Calculated properties

DFT-PBEsol gives a rocksalt MgO/BeO (001) superlattice (alternating layers 5 and 1 cation planes thick, mechanically free) (remark: not checked against measurements) a total energy referenced to 0.833 NaCl-type MgO plus 0.167 wurtzite-type BeO of 192.3 meV per formula unit.